Computed values

With PBEsol+D3(BJ), we obtain for blue gold (AuIn<sub>2</sub>) ((001) biaxial strain, ε = -3%) a DOS within ~0.2 eV of E<sub>F</sub> of 0.316 states/eV per atom, an average electron speed at the Fermi level of 11.79 10⁵ m/s and a half-trace of the in-plane stress tensor (compression negative) of -2.839 GPa. Calculations on Al<sub>3</sub>NP<sub>2</sub> (space group P3m1) ((11-20) biaxial strain, ε = +0.8%) with r2SCAN yield an energy difference ΔE with respect to the unstrained lattice of 1.445 meV atom⁻¹ and a half-trace of the in-plane stress tensor (compression negative) of 1.749 GPa. With PBEsol+D3(BJ), we obtain for GaBP2 (space group P3m1) a single-crystal elastic constant C44 of 62.25 GPa, a Poisson's ratio (Voigt–Reuss–Hill average) of 0.223, a theoretical Vickers hardness (H<sub>v</sub>, empirical model) of 11.88 GPa, a polycrystalline longitudinal elastic wave velocity v<sub>l</sub> of 7.604 km/s, a transverse sound velocity v<sub>t</sub> of the polycrystalline aggregate of 4.538 km/s and a θ<sub>D</sub> from the mean sound velocity of 600.0 K. With r2SCAN, we obtain for RuAgPt<sub>2</sub> (space group P3m1) a single-crystal elastic constant C13 of 143.8 GPa, a single-crystal elastic constant C33 of 313.6 GPa, a single-crystal elastic constant C44 of 35.68 GPa, a ħω_p (directional average) of 5.315 eV, an intraband plasma frequency ω<sub>p</sub> (E ∥ ab) of 5.922 eV and an intraband plasma frequency ω<sub>p</sub> (E ∥ c) of 3.824 eV.